Calculated properties

[r2SCAN+rVV10] Cs₂RbK₂CuSb₂ (space group R3̄m): electron effective mass m_n* (density of states) = 0.24 m_e, conduction band effective density of states N_c at 300 K = 3e+18 per cm³, energy separation to the next conduction band = 0.48 eV, hole effective mass = 2.8 m_e, DOS effective mass m*_DOS (holes) = 6.3 m_e, effective valence band density of states (300 K) = 4e+20 per cm³
[r²SCAN] CsC₂AsH₆Se₂ (space group C2/c): electron effective mass m_n* (density of states) = 0.71 m_e, conduction band effective density of states N_c at 300 K = 1.5e+19 per cm³, energy separation to the next conduction band = 0.29 eV, hole effective mass = 2.4 m_e, DOS effective mass m*_DOS (holes) = 2.9 m_e, effective valence band density of states (300 K) = 1.2e+20 per cm³
[r²SCAN] RbC3O3 (space group C2/m): electron effective mass m_n* (density of states) = 2.2 m_e, conduction band effective density of states N_c at 300 K = 8.1e+19 per cm³, energy separation to the next conduction band = 0.37 eV, hole effective mass = 6.4 m_e, DOS effective mass m*_DOS (holes) = 14 m_e, effective valence band density of states (300 K) = 1.3e+21 per cm³
[r2SCAN+rVV10] TlCrSnS4 (space group Pm): electron effective mass m_n* (density of states) = 0.69 m_e, conduction band effective density of states N_c at 300 K = 1.4e+19 per cm³, E(next same-spin CB) − E(lowest CB) = 0.91 eV, hole effective mass = 1.1 m_e, DOS effective mass m*_DOS (holes) = 1.8 m_e, effective valence band density of states (300 K) = 6.2e+19 per cm³
[r²SCAN] Sm₆IrO₁₂ (space group R3̄): electron effective mass m_n* (density of states) = 14 m_e, conduction band effective density of states N_c at 300 K = 1.3e+21 per cm³, E(next same-spin CB) − E(lowest CB) = 0.01 eV, hole effective mass = 5.5 m_e, DOS effective mass m*_DOS (holes) = 6.0 m_e, effective valence band density of states (300 K) = 3.7e+20 per cm³
[r2SCAN+rVV10] Mg2BrCl3 (space group R-3m): electron effective mass m_n* (density of states) = 0.36 m_e, conduction band effective density of states N_c at 300 K = 5.5e+18 per cm³, energy separation to the next conduction band = 0.59 eV, hole effective mass = 1.7 m_e, DOS effective mass m*_DOS (holes) = 3.0 m_e, effective valence band density of states (300 K) = 1.3e+20 per cm³
[r²SCAN] Mg₄P₂O (space group I4/mmm): electron effective mass m_n* (density of states) = 0.57 m_e, conduction band effective density of states N_c at 300 K = 1.1e+19 per cm³, energy separation to the next conduction band = 1.40 eV, hole effective mass = 0.71 m_e, DOS effective mass m*_DOS (holes) = 2.1 m_e, effective valence band density of states (300 K) = 7.5e+19 per cm³
[r2SCAN+U] kukharenkoite-(Ce) (Ba₂Ce(CO₃)₃F): electron effective mass m_n* (density of states) = 19 m_e, conduction band effective density of states N_c at 300 K = 2.1e+21 per cm³, E(next same-spin CB) − E(lowest CB) = 0.00 eV, separation between E_c↑ and E_c↓ = 0.88 eV, DOS effective mass m*_DOS (holes) = 26 m_e, effective valence band density of states (300 K) = 3.4e+21 per cm³
[r2SCAN+rVV10] CsTbMgTe3 (space group Cmcm): electron effective mass m_n* (density of states) = 0.75 m_e, conduction band effective density of states N_c at 300 K = 1.6e+19 per cm³, energy separation to the next conduction band = 0.20 eV, hole effective mass = 0.57 m_e, DOS effective mass m*_DOS (holes) = 0.91 m_e, effective valence band density of states (300 K) = 2.2e+19 per cm³
[r²SCAN] Ba₂MgSi₂O₇ (space group P4̄2₁m): electron effective mass m_n* (density of states) = 0.49 m_e, conduction band effective density of states N_c at 300 K = 8.6e+18 per cm³, energy separation to the next conduction band = 0.96 eV, hole effective mass = 8.8 m_e, DOS effective mass m*_DOS (holes) = 15 m_e, effective valence band density of states (300 K) = 1.5e+21 per cm³
[r2SCAN+rVV10] Li₃CeTe₃ (space group R3̄): electron effective mass m_n* (density of states) = 33 m_e, conduction band effective density of states N_c at 300 K = 4.7e+21 per cm³, E(next same-spin CB) − E(lowest CB) = 0.00 eV, DOS effective mass m*_DOS (holes) = 33 m_e, effective valence band density of states (300 K) = 4.7e+21 per cm³, energy separation to the next valence band of the same spin = 0.79 eV
[r²SCAN] Rb₃TaH₈ (space group C2/c): electron effective mass m_n* (density of states) = 1.0 m_e, conduction band effective density of states N_c at 300 K = 2.5e+19 per cm³, energy separation to the next conduction band = 0.35 eV, hole effective mass = 11 m_e, DOS effective mass m*_DOS (holes) = 8.7 m_e, effective valence band density of states (300 K) = 6.5e+20 per cm³